Relaxed structures from a DFT study of a Si vacancy near the interface of Al2O3 on Si(001)

They can include metastable forms and reference structures, such as a clean host or a free molecule. Learned potentials proposed many of the starting structures, and made any amorphous part.

A periodic cell (Al54H4O93Si103, charge -3, net moment 1 μB), relaxed in r2SCAN:
254
Lattice="10.8885 0 0 0 10.8885 0 0.0498 0.3116 31.9149" pbc="T T T"
O 9.718 1.65 0.002
H 2.847 2.01 0.131
O 3.979 6.981 0.127
O 1.262 4.015 0.222
Si 5.942 10.378 0.508
Si 8.31 2.553 0.6
Si 5.043 5.811 0.581
Si 7.662 8.697 0.631
Si 10.665 0.419 0.793
Si 0.086 5.097 0.752
Si 2.984 8.135 0.754
Si 2.258 2.994 1.097
Si 6.835 1.263 1.852
Si 1.324 6.846 1.871
Si 6.744 6.922 1.857
Si 9.437 9.632 1.857
Si 4.014 4.231 2.022
Si 4.24 9.631 1.996
Si 9.474 3.892 2.179
Si 1.029 1.497 2.462
Si 5.501 2.791 3.17
Si 8.165 5.563 3.168
Si 0.011 8.286 3.183
Si 2.784 0.117 3.261
Si 8.334 0.228 3.345
Si 2.651 5.565 3.401
Si 5.543 8.29 3.388
Si 10.008 1.934 4.066
Si 4.134 1.507 4.614
Si 1.233 4.072 4.573
Si 6.837 4.21 4.554
Si 9.552 6.922 4.573
Si 1.408 9.635 4.588
Si 4.098 6.938 4.664
Si 6.949 9.692 4.662
Si 0.06 0.297 5.762
Si 8.395 2.902 5.753
Si 2.766 2.912 5.946
Si 0.09 5.595 5.945
Si 5.54 0.166 5.969
Si 5.498 5.568 5.955
Si 2.77 8.322 5.993
Si 8.274 8.311 5.995
Si 6.991 1.56 7.221
Si 9.666 9.771 7.229
Si 1.434 1.493 7.282
Si 4.154 4.221 7.317
Si 9.589 4.254 7.288
Si 6.876 6.939 7.317
Si 1.418 6.966 7.341
Si 4.152 9.692 7.326
Si 8.284 0.172 8.637
Si 0.066 2.869 8.644
Si 5.58 2.893 8.62
Si 0.088 8.396 8.647
Si 2.789 0.161 8.681
Si 2.805 5.593 8.678
Si 8.25 5.6 8.68
Si 5.516 8.315 8.676
Si 4.194 1.53 9.98
Si 1.429 4.231 10.015
Si 6.895 4.24 10.043
Si 9.609 7.025 9.999
Si 6.915 9.691 10.003
Si 9.611 1.522 10.062
Si 4.167 6.947 10.057
Si 1.433 9.699 10.075
Si 5.567 0.193 11.338
Si 2.8 2.856 11.349
Si 0.078 5.644 11.336
Si 8.219 2.87 11.424
Si 5.576 5.618 11.422
Si 2.792 8.306 11.405
Si 8.255 8.341 11.41
Si 0.073 0.164 11.46
Si 4.197 4.188 12.68
Si 9.577 4.317 12.688
Si 4.225 9.7 12.652
Si 1.455 1.539 12.797
Si 6.868 1.498 12.827
Si 1.413 6.946 12.774
Si 6.947 6.981 12.835
Si 9.562 9.7 12.839
Si 10.893 2.969 14.023
Si 2.853 5.53 13.988
Si 2.899 11.006 14.035
Si 5.568 8.431 14.077
Si 5.485 2.867 14.155
Si 8.31 5.592 14.208
Si 0.028 8.292 14.152
Si 8.189 0.173 14.268
Si 4.188 6.982 15.245
Si 1.479 4.203 15.356
Si 1.49 9.68 15.351
Si 9.542 1.692 15.508
Si 6.868 4.207 15.522
Si 4.13 1.483 15.55
Si 9.63 6.962 15.678
Si 6.801 9.696 15.703
Si 0.511 0.62 16.378
Si 2.183 2.293 16.529
Si 5.73 5.918 16.623
Si 2.709 8.139 16.597
Si 0.554 5.826 16.73
Si 7.99 2.742 17.022
Si 7.995 8.11 17.017
Si 5.627 0.443 17.056
O 1.615 7.024 17.19
O 6.872 6.918 17.327
O 6.998 1.397 17.518
H 4.933 5.371 17.742
H 0.186 0.324 17.814
O 3.608 8.731 17.8
O 2.202 2.383 18.215
O 0.443 5.066 18.198
O 8.526 8.755 18.41
O 8.31 3.345 18.477
O 5.23 0.385 18.727
Al 1.621 0.862 19.222
Al 1.083 3.634 19.203
O 1.508 10.034 19.313
Al 7.035 0.898 19.383
Al 3.731 8.282 19.452
O 8.798 0.613 19.61
O 2.517 4.684 19.59
O 5.432 7.62 19.629
O 0.365 2.063 19.686
Al 1.168 6.057 19.718
O 5.439 4.695 19.841
O 7.936 5.614 19.869
Al 8.659 9.644 19.933
Al 6.273 6.16 20.029
O 2.259 7.48 20.022
Al 7.651 3.775 20.127
O 10.701 7.215 20.102
O 6.602 2.296 20.324
O 6.926 10.18 20.342
Al 4.451 0.226 20.389
Al 0.868 8.783 20.367
O 2.901 1.064 20.479
Al 9.853 1.607 20.622
Al 3.915 4.429 20.57
O 0.296 4.686 20.568
Al 9.132 6.638 20.704
O 4.291 9.421 20.697
O 10.174 9.624 20.827
Al 6.028 8.734 20.969
O 8.085 8.105 21.101
O 9.086 3.138 21.168
O 4.142 3.036 21.63
O 6.128 6.593 21.799
O 5.231 0.735 21.921
Al 2.816 1.899 22.039
O 3.42 5.491 22.012
O 10.614 0.934 22.055
Al 5.862 2.5 22.063
O 6.944 4.049 22.075
Al 10.444 4.437 22.129
O 1.382 9.202 22.137
O 9.095 5.694 22.239
O 1.533 3.114 22.376
Al 10.649 10.034 22.53
O 6.215 9.132 22.745
Al 4.669 6.46 22.756
O 7.376 1.665 22.921
Al 8.215 8.435 22.901
Al 6.674 10.928 22.904
Al 8.337 3.116 22.978
Al 2.18 4.643 22.975
O 0.726 5.603 23.069
Al 7.233 5.57 23.108
O 10.002 8.292 23.202
O 2.183 0.898 23.333
O 3.983 7.951 23.276
O 8.358 10.21 23.26
O 10.083 3.177 23.447
Al 2.428 8.757 23.435
Al 0.445 1.822 23.505
O 5.292 2.729 23.974
O 5.491 5.564 24.003
Al 10.906 6.978 23.975
O 7.659 7.142 23.977
O 7.97 4.345 24.328
Al 4.985 9.175 24.284
O 10.764 10.805 24.258
O 2.984 4.131 24.438
O 5.739 10.825 24.502
O 1.464 7.838 24.61
Al 4.745 4.2 24.715
O 3.209 9.767 24.721
Al 9.141 10.484 24.849
Al 2.144 0.444 25.097
Al 5.08 1.42 25.099
O 1.045 2.062 25.29
O 10.258 6.148 25.391
Al 8.884 5.042 25.629
O 5.709 8.273 25.65
O 3.449 1.574 25.707
Al 7.405 7.668 25.671
O 8.546 9.048 25.704
Al 2.311 3.165 25.875
O 8.547 0.619 26.176
Al 1.984 8.435 26.243
O 4.481 4.339 26.491
O 7.736 6.087 26.474
O 1.447 10.223 26.47
O 5.88 2.022 26.569
O 1.836 4.92 26.57
O 3.461 7.428 26.774
O 9.888 4.213 26.855
Al 0.272 5.74 26.972
Al 3.383 5.694 27.083
Al 7.362 1.38 27.189
O 0.78 7.526 27.228
Al 5.186 8.099 27.424
Al 8.218 9.755 27.368
O 2.722 2.894 27.745
Al 4.716 2.854 27.687
O 7.256 8.274 27.676
Al 0.426 10.849 27.812
O 9.924 9.725 27.944
Al 9.697 2.963 28.056
O 7.976 2.649 28.189
Al 7.621 6.576 28.21
O 7.044 10.886 28.209
O 5.655 6.541 28.287
O 4.681 9.439 28.34
O 10.644 1.512 28.376
Al 10.611 8.146 28.526
O 9.427 6.885 28.615
O 0.519 5.253 28.744
O 4.422 1.354 28.771
O 5.597 3.774 28.945
Al 1.904 4.202 28.92
O 3.318 5.279 28.858
Al 2.694 1.549 28.988
O 1.817 10.932 28.985
Al 5.44 10.748 29.131
O 7.955 5.202 29.314
Al 5.002 5.392 29.447
Al 7.269 3.618 29.557
O 9.933 3.512 29.721
Al 9.804 5.391 29.729
O 1.676 2.718 29.927
O 0.488 8.668 29.919
Al 10.876 2.115 30.328
Al 1.398 9.966 30.465
O 5.665 10.891 30.835
O 0.5 0.497 31.144
O 7.537 3.096 31.142
O 5.514 5.491 31.06
H 8.101 8.639 31.142
O 10.201 5.855 31.343
O 2.637 9.479 31.488

A periodic cell (Al54H4O93Si103, charge -3, net moment 1 μB), relaxed in r2SCAN:
254
Lattice="10.8885 0 0 0 10.8885 0 0.0498 0.3116 31.9149" pbc="T T T"
O 4.156 7.088 0.111
Si 6.073 10.399 0.502
Si 2.693 3.165 0.597
Si 5.214 5.912 0.578
Si 10.834 0.43 0.693
Si 8.548 2.581 0.68
Si 0.284 5.137 0.701
Si 3.132 8.255 0.663
Si 7.83 8.759 0.665
Si 6.89 1.341 1.815
Si 1.431 6.987 1.754
Si 1.44 1.686 1.909
Si 6.98 6.905 1.853
Si 9.552 9.754 1.909
Si 4.12 4.373 1.979
Si 4.374 9.67 1.986
Si 10.123 3.72 2.476
Si 2.873 0.234 3.112
Si 5.545 2.868 3.129
Si 8.434 5.469 3.183
Si 0.073 8.339 3.152
Si 2.706 5.696 3.303
Si 5.632 8.246 3.342
Si 8.216 0.191 3.351
Si 9.57 1.834 4.334
Si 1.164 4.27 4.356
Si 4.136 1.594 4.546
Si 6.872 4.289 4.519
Si 1.441 9.784 4.464
Si 4.117 7.022 4.624
Si 9.581 7.014 4.566
Si 6.884 9.691 4.681
Si 0.047 0.36 5.723
Si 2.659 2.984 5.779
Si 5.481 0.225 5.944
Si 8.207 2.945 5.906
Si 5.488 5.633 5.907
Si 0.071 5.666 5.912
Si 2.754 8.432 5.917
Si 8.257 8.361 5.986
Si 1.4 1.591 7.222
Si 4.077 4.277 7.211
Si 9.636 9.832 7.2
Si 6.86 1.586 7.297
Si 9.571 4.314 7.275
Si 1.412 7.045 7.284
Si 6.858 6.985 7.301
Si 4.119 9.75 7.306
Si 2.737 0.224 8.633
Si 8.249 0.218 8.633
Si 0.037 2.928 8.627
Si 5.451 2.949 8.613
Si 2.784 5.658 8.623
Si 0.061 8.446 8.61
Si 8.22 5.646 8.669
Si 5.493 8.366 8.652
Si 4.115 1.575 9.983
Si 9.58 1.572 10.047
Si 1.41 4.293 9.984
Si 6.837 4.284 10.008
Si 4.143 6.992 10.029
Si 9.578 7.076 9.978
Si 6.889 9.727 9.996
Si 1.397 9.752 10.042
Si 5.526 0.236 11.312
Si 2.745 2.905 11.35
Si 0.047 5.689 11.31
Si 0.038 0.205 11.441
Si 8.167 2.914 11.392
Si 5.542 5.661 11.406
Si 2.761 8.351 11.37
Si 8.225 8.376 11.402
Si 4.196 9.733 12.632
Si 4.169 4.224 12.67
Si 9.537 4.355 12.659
Si 1.387 6.986 12.747
Si 6.83 1.535 12.806
Si 1.412 1.576 12.793
Si 6.919 7.01 12.825
Si 9.535 9.734 12.828
Si 2.872 0.152 14.017
Si 10.841 3.001 14.007
Si 2.819 5.566 13.969
Si 10.896 8.321 14.136
Si 5.537 8.46 14.061
Si 8.149 0.203 14.245
Si 5.457 2.9 14.15
Si 8.279 5.616 14.198
Si 4.167 7.002 15.231
Si 1.446 4.225 15.334
Si 1.478 9.703 15.338
Si 4.103 1.508 15.548
Si 9.504 1.711 15.492
Si 6.85 4.222 15.528
Si 9.612 6.981 15.66
Si 6.773 9.722 15.689
Si 0.477 0.636 16.354
Si 2.146 2.312 16.525
Si 5.706 5.939 16.621
Si 2.696 8.158 16.594
Si 0.534 5.84 16.728
Si 7.969 2.742 17.039
Si 7.979 8.131 16.998
Si 5.599 0.458 17.07
O 1.588 7.048 17.15
O 6.85 6.948 17.291
O 6.973 1.401 17.524
H 4.918 5.397 17.75
H 0.158 0.337 17.789
O 3.596 8.714 17.812
O 2.144 2.381 18.207
O 0.448 5.072 18.188
O 8.516 8.76 18.389
O 8.317 3.323 18.494
O 5.205 0.381 18.733
Al 1.589 0.845 19.233
Al 1.016 3.62 19.225
O 1.457 10.021 19.307
Al 7.015 0.869 19.404
Al 3.719 8.238 19.461
O 8.775 0.578 19.615
O 0.332 2.034 19.705
O 2.448 4.641 19.664
O 5.412 7.565 19.667
Al 1.129 6.031 19.757
O 5.356 4.674 19.863
O 7.904 5.559 19.904
Al 8.636 9.598 19.941
O 2.232 7.453 20.014
Al 6.24 6.098 20.099
O 10.672 7.195 20.12
Al 7.674 3.724 20.17
O 6.588 2.273 20.339
O 6.906 10.135 20.329
Al 4.421 0.214 20.41
Al 0.839 8.762 20.376
O 2.869 1.051 20.483
O 0.176 4.676 20.542
Al 9.83 1.548 20.649
Al 3.861 4.388 20.628
Al 9.128 6.56 20.746
O 4.268 9.402 20.685
O 10.145 9.59 20.839
Al 6.001 8.709 20.975
O 8.07 8.049 21.11
O 9.08 3.077 21.206
O 4.106 2.984 21.677
O 5.234 0.696 21.929
O 6.123 6.528 21.851
Al 2.722 1.897 22.042
O 10.579 0.877 22.076
Al 5.842 2.468 22.107
O 6.937 4.005 22.104
O 3.404 5.449 22.068
O 1.352 9.153 22.148
Al 10.48 4.352 22.167
O 1.474 3.148 22.344
O 9.094 5.627 22.285
Al 10.605 9.976 22.552
O 6.19 9.09 22.745
Al 4.667 6.398 22.808
O 7.373 1.618 22.935
Al 8.192 8.375 22.916
Al 6.664 10.884 22.915
Al 8.326 3.075 23.018
Al 2.181 4.603 23.054
O 0.724 5.563 23.087
Al 7.22 5.52 23.158
O 9.982 8.237 23.222
O 2.086 0.884 23.317
O 3.975 7.893 23.278
O 8.339 10.151 23.261
Al 2.416 8.688 23.431
O 10.066 3.104 23.5
Al 0.364 1.703 23.588
O 5.334 2.716 24.023
Al 10.886 6.921 24
O 7.635 7.108 24.02
O 5.485 5.512 24.055
Al 4.966 9.139 24.287
O 10.695 10.773 24.274
O 7.961 4.301 24.373
O 2.989 4.032 24.488
O 5.771 10.774 24.523
O 1.46 7.778 24.623
O 3.219 9.753 24.633
Al 4.744 4.163 24.81
Al 9.073 10.467 24.869
Al 2.169 0.366 25.072
Al 5.108 1.376 25.111
O 1.021 1.953 25.357
O 10.253 6.087 25.413
O 3.46 1.469 25.603
Al 8.865 5.027 25.665
Al 7.352 7.642 25.718
O 5.638 8.217 25.678
O 8.491 9.038 25.736
Al 2.295 3.062 25.932
O 8.543 0.637 26.187
Al 1.919 8.305 26.289
O 1.437 10.107 26.43
O 7.724 6.064 26.52
O 5.859 1.978 26.616
O 4.505 4.353 26.584
O 1.789 4.835 26.565
O 9.862 4.215 26.925
O 3.384 7.314 26.88
Al 0.28 5.632 27.025
Al 7.348 1.339 27.231
Al 3.271 5.551 27.232
O 0.69 7.435 27.241
Al 8.205 9.689 27.421
Al 5.103 8.019 27.457
O 2.86 2.737 27.643
O 7.213 8.229 27.689
Al 0.421 10.81 27.741
Al 4.712 2.813 27.754
O 9.928 9.673 27.984
Al 9.67 2.927 28.067
O 7.036 10.826 28.223
O 7.959 2.58 28.28
Al 7.573 6.548 28.259
O 10.592 1.448 28.354
O 5.626 6.495 28.356
O 4.657 9.374 28.388
Al 10.601 8.085 28.577
O 9.329 6.931 28.785
O 4.444 1.3 28.876
Al 2.698 1.566 28.936
O 0.504 5.348 28.898
O 1.818 10.93 28.898
O 5.602 3.713 29.045
O 3.259 5.193 29.053
Al 5.431 10.693 29.151
O 7.943 5.14 29.316
Al 4.997 5.331 29.511
O 9.972 3.48 29.711
Al 7.277 3.57 29.656
Al 1.758 4.484 29.79
Al 9.733 5.377 29.772
O 1.638 2.661 29.918
O 0.645 8.535 29.898
Al 10.852 1.98 30.197
Al 1.483 9.916 30.354
O 5.8 10.84 30.836
O 0.432 0.344 31.007
O 5.614 5.508 31.087
H 8.297 8.717 31.184
O 7.703 3.249 31.282
H 3.612 3.069 31.36
O 10.15 5.717 31.439
O 2.782 9.57 31.378
O 1.662 4.632 31.662
O 9.857 1.921 31.851

A periodic cell (Al54H4O93Si103, charge -2), relaxed in r2SCAN:
254
Lattice="10.8885 0 0 0 10.8885 0 0.0498 0.3116 31.9149" pbc="T T T"
O 9.718 1.642 0.003
H 2.877 2.023 0.111
O 3.984 6.98 0.124
O 1.275 4.02 0.215
Si 5.948 10.375 0.502
Si 8.313 2.542 0.6
Si 5.049 5.812 0.579
Si 7.669 8.697 0.624
Si 2.989 8.134 0.746
Si 10.668 0.41 0.784
Si 0.097 5.093 0.751
Si 2.275 2.994 1.08
Si 6.754 6.92 1.849
Si 6.836 1.257 1.851
Si 1.327 6.847 1.863
Si 9.437 9.633 1.856
Si 4.02 4.233 2.018
Si 4.248 9.627 1.988
Si 9.479 3.885 2.18
Si 1.047 1.489 2.435
Si 2.793 0.114 3.247
Si 5.506 2.791 3.161
Si 8.171 5.561 3.164
Si 0.013 8.287 3.173
Si 8.346 0.241 3.343
Si 2.649 5.561 3.392
Si 5.552 8.288 3.379
Si 10.03 1.979 4.034
Si 6.837 4.212 4.546
Si 4.137 1.507 4.601
Si 1.229 4.068 4.57
Si 4.097 6.939 4.65
Si 9.556 6.925 4.563
Si 1.408 9.641 4.571
Si 6.957 9.698 4.649
Si 0.063 0.313 5.737
Si 8.397 2.904 5.739
Si 2.77 2.911 5.934
Si 0.089 5.597 5.935
Si 5.498 5.573 5.94
Si 5.544 0.168 5.954
Si 2.77 8.327 5.975
Si 8.278 8.316 5.981
Si 6.993 1.566 7.203
Si 9.671 9.781 7.206
Si 1.436 1.494 7.265
Si 4.157 4.226 7.3
Si 9.587 4.256 7.273
Si 6.878 6.944 7.299
Si 1.42 6.97 7.322
Si 4.154 9.695 7.307
Si 8.286 0.175 8.614
Si 0.066 2.871 8.623
Si 5.582 2.896 8.601
Si 0.089 8.402 8.624
Si 2.79 0.163 8.661
Si 2.807 5.598 8.658
Si 8.251 5.603 8.663
Si 5.517 8.318 8.656
Si 4.194 1.534 9.958
Si 9.611 1.524 10.04
Si 1.429 4.235 9.991
Si 6.896 4.244 10.025
Si 4.168 6.952 10.038
Si 9.611 7.028 9.976
Si 6.914 9.697 9.98
Si 1.434 9.7 10.053
Si 5.566 0.198 11.319
Si 2.802 2.861 11.33
Si 0.077 5.645 11.316
Si 0.067 0.161 11.439
Si 8.222 2.874 11.406
Si 5.574 5.62 11.406
Si 2.794 8.312 11.388
Si 8.253 8.343 11.389
Si 4.223 9.709 12.638
Si 4.197 4.192 12.666
Si 9.58 4.318 12.673
Si 1.452 1.54 12.768
Si 6.869 1.5 12.806
Si 1.414 6.949 12.75
Si 6.944 6.984 12.815
Si 9.558 9.699 12.819
Si 10.887 2.965 14.025
Si 2.855 5.535 13.984
Si 2.893 11.009 14.035
Si 5.486 2.876 14.145
Si 0.022 8.291 14.143
Si 5.564 8.436 14.073
Si 8.308 5.589 14.203
Si 8.185 0.164 14.254
Si 4.184 6.988 15.243
Si 1.475 9.686 15.348
Si 1.476 4.21 15.351
Si 4.132 1.49 15.548
Si 9.535 1.677 15.502
Si 6.863 4.21 15.523
Si 9.628 6.96 15.671
Si 6.799 9.696 15.701
Si 0.502 0.623 16.391
Si 2.19 2.304 16.561
Si 5.719 5.918 16.634
Si 2.703 8.148 16.605
Si 0.546 5.819 16.746
Si 7.985 2.739 17.038
Si 7.999 8.113 17.022
Si 5.616 0.44 17.083
O 1.605 7.027 17.165
O 6.873 6.921 17.298
O 6.99 1.393 17.517
H 0.199 0.347 17.83
H 4.926 5.376 17.757
O 3.608 8.728 17.805
O 2.198 2.372 18.234
O 0.451 5.056 18.204
O 8.533 8.756 18.408
O 8.309 3.347 18.483
O 5.211 0.39 18.735
Al 1.069 3.635 19.241
Al 1.617 0.86 19.269
O 1.504 10.034 19.305
Al 7.034 0.893 19.404
Al 3.742 8.271 19.459
O 8.795 0.611 19.615
O 2.506 4.676 19.612
O 5.442 7.615 19.621
O 0.354 2.06 19.694
Al 1.166 6.056 19.747
O 5.422 4.699 19.843
O 7.931 5.612 19.877
Al 8.657 9.636 19.942
O 2.259 7.478 20.015
Al 7.654 3.773 20.15
Al 6.268 6.154 20.052
O 10.7 7.214 20.108
O 6.598 2.298 20.327
O 6.92 10.166 20.323
Al 4.447 0.219 20.415
Al 0.868 8.785 20.375
O 2.898 1.059 20.507
Al 9.845 1.6 20.64
Al 3.91 4.429 20.592
O 0.272 4.69 20.573
Al 9.134 6.629 20.721
O 4.293 9.41 20.703
O 10.177 9.626 20.827
Al 6.034 8.722 20.98
O 8.088 8.104 21.106
O 9.084 3.131 21.178
O 4.142 3.032 21.641
O 6.12 6.605 21.807
O 5.243 0.73 21.928
O 3.418 5.495 22.024
O 10.622 0.929 22.059
Al 2.806 1.913 22.061
Al 5.861 2.499 22.079
O 6.942 4.052 22.077
O 1.384 9.205 22.139
Al 10.454 4.431 22.153
O 9.095 5.685 22.25
O 1.524 3.132 22.37
Al 10.644 10.03 22.538
Al 4.666 6.462 22.774
O 6.222 9.135 22.75
O 7.379 1.667 22.924
Al 8.213 8.436 22.913
Al 6.679 10.929 22.923
Al 8.338 3.117 22.992
Al 2.18 4.649 22.995
O 0.727 5.61 23.076
Al 7.233 5.568 23.125
O 10.003 8.291 23.204
O 2.176 0.91 23.347
O 3.984 7.956 23.283
O 8.366 10.213 23.259
Al 2.43 8.765 23.443
Al 0.433 1.802 23.533
O 10.083 3.167 23.46
O 5.295 2.725 23.98
O 5.493 5.557 24.008
Al 10.907 6.983 23.989
O 7.659 7.141 23.984
O 7.969 4.342 24.336
Al 4.985 9.179 24.295
O 10.757 10.815 24.261
O 2.987 4.122 24.445
O 5.748 10.826 24.515
O 1.464 7.848 24.617
Al 4.747 4.195 24.729
O 3.219 9.783 24.713
Al 9.137 10.49 24.857
Al 2.157 0.447 25.113
Al 5.086 1.42 25.111
O 1.046 2.057 25.31
O 10.256 6.147 25.398
Al 8.882 5.04 25.639
O 3.456 1.578 25.719
Al 7.402 7.667 25.683
O 5.705 8.269 25.654
O 8.54 9.052 25.703
Al 2.308 3.167 25.891
O 8.549 0.627 26.179
Al 1.976 8.427 26.259
O 4.477 4.339 26.5
O 7.731 6.082 26.479
O 1.449 10.218 26.47
O 5.884 2.027 26.576
O 1.833 4.922 26.569
O 3.456 7.426 26.78
O 9.888 4.21 26.861
Al 0.27 5.734 26.982
Al 3.378 5.692 27.094
Al 7.364 1.38 27.197
O 0.775 7.52 27.237
Al 5.181 8.095 27.429
Al 8.217 9.752 27.375
Al 4.714 2.853 27.695
O 7.257 8.269 27.675
O 2.718 2.896 27.756
Al 0.424 10.847 27.811
O 9.924 9.72 27.946
Al 9.695 2.961 28.061
O 7.975 2.646 28.199
Al 7.618 6.572 28.217
O 7.042 10.882 28.209
O 5.652 6.539 28.292
O 4.678 9.437 28.341
O 10.642 1.508 28.381
Al 10.607 8.141 28.536
O 9.424 6.879 28.621
O 4.42 1.35 28.772
O 0.519 5.248 28.753
Al 1.903 4.198 28.942
O 3.315 5.278 28.868
Al 2.692 1.544 28.992
O 5.594 3.771 28.953
O 1.816 10.925 28.983
Al 5.438 10.746 29.129
O 7.954 5.198 29.32
Al 5.001 5.389 29.452
Al 7.266 3.616 29.564
O 9.933 3.507 29.727
Al 9.801 5.385 29.735
O 1.675 2.708 29.937
O 0.486 8.656 29.929
Al 10.872 2.103 30.322
Al 1.399 9.958 30.46
O 5.67 10.891 30.832
O 0.494 0.485 31.138
O 5.52 5.486 31.063
H 8.113 8.637 31.138
O 7.538 3.1 31.15
O 10.191 5.844 31.355
O 2.642 9.481 31.485
